DFT results

Crystal & Case & Theory & Remark & Minimum projectile–F distance along the trajectory [Å] & Minimum projectile–O distance along the trajectory [Å] & Minimum projectile–Si distance along the trajectory [Å] & Largest kinetic energy acquired by a recoiling O atom of the target [eV] & Largest kinetic energy acquired by a recoiling Si atom of the target [eV] & Largest kinetic energy acquired by a recoiling F atom of the target [eV] \\
\hline
reconstructed amorphous SiO$_{2}$ with F & one impact of a neutral 50 eV Ar atom, normal incidence, impact line 0.56 Å from a F atom 1.4 Å below the top and 0.92 Å from a Si atom 2.3 Å below the top, slab at 0 K & r2SCAN molecular dynamics & one trajectory, not a mean; a learned potential made the glass & 1.41 & 1.99 & 1.64 & 21.22 & 4.69 & 28.26 \\